First-principles data

Li2CaGeO4 (lithium calcium germanate) (I-42m) | r2SCAN | electron effective mass m* 0.49 m₀
InBr (indium monobromide) (Pm-3m) | r2SCAN+rVV10 | electron effective mass m* 0.18 m₀
GaMg3N3 (R3m) | r2SCAN | electron effective mass m* 0.19 m₀
ZnLi4P2 (R3m) | r2SCAN | electron effective mass m* 0.40 m₀
Hg2InSe3I (P1) | r2SCAN+rVV10 | electron effective mass m* 0.17 m₀
BaAl2O4 (barium monoaluminate) (P6322) | r2SCAN | electron effective mass m* 0.47 m₀
FeCr2Se4 (C2/m) | r2SCAN | electron effective mass m* 10.96 m₀
HgPbO2 (Pnma) | r2SCAN+rVV10 | electron effective mass m* 1.00 m₀
Al5Lu3C6 (P31m) | r2SCAN+rVV10 | electron effective mass m* 0.38 m₀
InLu3O6 (R-3) | r2SCAN | electron effective mass m* 0.41 m₀
BaLiSb (P63/mmc) | r2SCAN+rVV10 | electron effective mass m* 0.40 m₀
SrCa(TeO3)2 (P21/m) | r2SCAN | electron effective mass m* 1.37 m₀
NaAgPdCl6 (P312) | r2SCAN | electron effective mass m* 1.09 m₀
Al2Ca3As4 (Pnnm) | r2SCAN+rVV10 | electron effective mass m* 0.34 m₀
InKTe2 (I-4m2) | r2SCAN+rVV10 | electron effective mass m* 0.18 m₀
InSeBr (indium selenobromide) (C2/m) | r2SCAN+rVV10 | electron effective mass m* 0.31 m₀
Sr2CoSeO6 (Fm-3m) | r2SCAN | electron effective mass m* 0.34 m₀
AgCuNa4Sb2 (C2/m) | r2SCAN+rVV10 | electron effective mass m* 0.35 m₀
LiHg2S2I (Cmc21) | r2SCAN | electron effective mass m* 0.25 m₀
LiAuC2 (P-6m2) | r2SCAN+D4 | electron effective mass m* 0.23 m₀
In2S3 (indium sulphide) (P-3m1) | r2SCAN | electron effective mass m* 0.21 m₀
GeO2 (germanium oxide) (I-42d) | r2SCAN | electron effective mass m* 0.50 m₀
Ta3Pb2TlO10 (Pmm2) | r2SCAN | electron effective mass m* 0.62 m₀
TaLi5O5 (C2/m) | r2SCAN | electron effective mass m* 1.20 m₀